First-principles data

Within PBEsol, MgAuZn2 (I4/mmm) is found to have a formation energy per atom of -0.3 eV per atom. The (110) face of iron trialuminide (P4_2/mnm) (treated as non-magnetic) was studied in r²SCAN+rVV10, where its E_surf equals 2.2 J/m^2. Within DD-RSH-CAM, as a correction to r²SCAN+rVV10, the (110) face of ZnGa2GeN4 (Pmn2_1) is found to have a DD-RSH-CAM ionization potential of the most stable surface of 6.78 eV and a DD-RSH-CAM electron affinity of 3.03 eV. K6Ti2O7 (P2_1/c) was studied in HSE06, where its calculated E_gap equals 5.0 eV. The (-111) face of Ta3Ni7 (P-1) (treated as non-magnetic) was studied in r²SCAN, where its E_surf equals 2.8 J/m^2. La24Ti7SbO48 (Cm) was studied in HSE06, where its calculated E_gap equals 1.7 eV. Within r²SCAN, the (023) surface of AlTi2O5 (Cmcm) is found to have an electron work function of 3.6 eV. silver metatitanate (C2/c) was studied in derived from HSE06, and from the study of doping limits (r²SCAN, against HSE06's band edges), where its energy difference between the n-type and p-type doping limits equals 0.62 eV. Within HSE06+D3, RbAg3Te2 (C2/m) is found to have a calculated Eg (direct) of 1.09 eV, a calculated E_gap with SO coupling of 0.93 eV, a crystallographic density Dx of 6.91 g/cm^3 and an energy above the convex hull of competing phases of -16 meV per atom. A K_{i} center in Sn3S4 (C2/m) was studied in the study of a defect (r²SCAN+rVV10, against HSE06's band edges), where its defect formation energy for a midgap Fermi level, minimized over the allowed atomic chemical potentials equals 0.39 eV and its energy to form the interstitial from its elemental reservoir at a mid-gap Fermi level equals -1.98 eV. Within r²SCAN+rVV10, against HSE06's band edges, a Si_{Se} center in ordered W0.75Mo0.25Se2 (P-6m2) is found to have an acceptor ionization energy ΔEA from the valence band edge of 0.45 eV, an ionisation energy of the defect's deepest level with respect to the closer band edge of 0.45 eV, a defect emission peak energy of 0.75 eV and a classical capture barrier height in the configuration coordinate diagram of 0.61 eV. Within r²SCAN, MoPt2-type VPt2 (Immm) is found to have an average energy of a set of vacancies of 1.89 eV. Within r²SCAN+rVV10, the (11-20) face of Bi6SeO12 (R-3) is found to have a depth of the conduction band minimum below the vacuum level in semilocal DFT of 2.68 eV and a VBM depth below vacuum (semi-local functional) of 4.90 eV. Within PBEsol, A15 V3As is found to have an atomic volume of 13 Å³ per atom. Within r²SCANh, Ca7ZnGe16O40 (Cm) is found to have a formation energy per atom of -2.2 eV per atom. The (210) surface of Zn2InPN4 (Pc) was studied in r²SCAN, where its E_surf equals 1.7 J/m^2. olivine-type CaCoGeO4 was studied in r²SCAN+U (remark: the magnetic order is undecided), where its total magnetic moment per atom equals 0.4 Bohr magnetons per atom. Hf5AlPb2 (I4/mcm) was studied in r²SCAN, where its total magnetic moment per atom equals 0.0 Bohr magnetons per atom. The (0001) face of hexagonal Fe3Sn was studied in the study of adsorption in BEEF-vdW (on RPBE's structures), where its BEEF-vdW ensemble spread of the O* binding energy equals 0.22 eV. Within r²SCAN+rVV10, the (001) face of scheelite-type calcium wolframate is found to have a depth of the conduction band minimum below the vacuum level in semilocal DFT of 3.34 eV and a VBM depth below vacuum (semi-local functional) of 7.91 eV. Within the study of a defect (r²SCAN, against HSE06's band edges), a Bi_{Si} center in Ag6SiO4(SO4) (I4_1/amd) is found to have a defect formation energy for a midgap Fermi level, minimized over the allowed atomic chemical potentials of 2.27 eV and a defect formation energy E_f (most stable site, EF at mid-gap, growth conditions favoring the defect) of 2.27 eV. La2Ni2Cu (Immm) was studied in r²SCAN+rVV10, where its total magnetic moment per atom equals 0.0 Bohr magnetons per atom. Within r²SCAN+rVV10, La6NbO12 (R-3) is found to have a calculated E_gap of 0.0 eV. Ce3Zn4Si4 (Immm) was studied in r²SCAN, where its calculated E_gap equals 0.0 eV.